First-principles data

With HSE06, we obtain for Co2RhAl3 (Cmmm) (on the lattice of Ru2RhAl3) (remark: without LO-TO splitting) a maximum zone-center phonon frequency (no LO-TO splitting) of 333 cm-1.
With HSE06, we obtain for SrTaN2 (R-3m) (remark: without LO-TO splitting) a maximum zone-center phonon frequency (no LO-TO splitting) of 608 cm-1.
With PBEsol, we obtain for CsNCO (R3m) (remark: without LO-TO splitting) a maximum zone-center phonon frequency (no LO-TO splitting) of 2222 cm-1.
Calculations on Sr2Co2GaGe (P4mm) with HSE06 (remark: doubtful: a missing or small moment may come from starting with too little spin, or none; without LO-TO splitting) yield a maximum zone-center phonon frequency (no LO-TO splitting) of 299 cm-1.
With MACE-MPA-0 (machine-learned potential), we obtain for Ti3Mg2 (R-3m, no. 166) (remark: without LO-TO splitting) a maximum zone-center phonon frequency (no LO-TO splitting) of 276 cm-1.
With PBEsol, we obtain for antiperovskite Ca3SnO (Pm-3m, no. 221) (remark: without LO-TO splitting) a maximum zone-center phonon frequency (no LO-TO splitting) of 298 cm-1.
Calculations on CsCu3S2 (C2/m, no. 12) (on the lattice of TlCu3S2) with HSE06 (remark: without LO-TO splitting) yield a maximum zone-center phonon frequency (no LO-TO splitting) of 326 cm-1.
With PBEsol, we obtain for KNO3 (R3m, no. 160) (remark: without LO-TO splitting) a maximum zone-center phonon frequency (no LO-TO splitting) of 1380 cm-1.